[r2SCAN+rVV10] As2Mg4O (space group R-3): theoretical density = 3.09 g/cm³, formation energy ΔEcp relative to the most competing phases = 213 meV/atom, cohesive energy Ec = 3.53 eV/atom
[r2SCAN+rVV10] rucklidgeite (Bi2PbTe4) (space group R-3m): theoretical density = 7.78 g/cm³, formation energy ΔEcp relative to the most competing phases = -2 meV/atom, cohesive energy Ec = 2.94 eV/atom [measured: density 7.92 g/cm³ (trigonal)]